LDA on r2SCAN+rVV10 geometries run on 180° DW on (010) in o-HfO2 (Pca21), with the tetragonal pattern reversed and the polar layers shifted by half a cell, at -3% biaxial strain across the polar axis (remark: not checked against measurements; the cell's two walls differ) finished: wall energy = 310.8 mJ/m², barrier for the whole wall to move one step (with oxygen staying in its cation tetrahedron) = 338.5 mJ/m²
PBEsol run on 180° DW on (010) in o-ZrO2 (Pca21), with the tetragonal pattern reversed and the polar layers in register, which is locally Pbca, strained across the polar axis by 0% along a and -1.5% along b (remark: not checked against measurements; a lower form on the path isn't counted) finished: wall energy = -33.8 mJ/m²
r2SCAN+rVV10 run on the 180° domain wall on (110) in polar orthorhombic (Pca21) Hf0.5Zr0.5O2, a twin that exchanges a and b, by the operation (b,a,-c), cations ordered in planes that alternate along c (remark: not checked against measurements) finished: wall energy = 520.3 mJ/m², barrier for the whole wall to move one step (with oxygen staying in its cation tetrahedron) = 106.7 mJ/m², field that removes the barrier for the whole wall to move at 0 K (with oxygen staying in its cation tetrahedron) = 13 MV/cm, change in polarization across the wall (with oxygen staying in its cation tetrahedron) = 107.8 μC/cm², expansion across the wall = 5 pm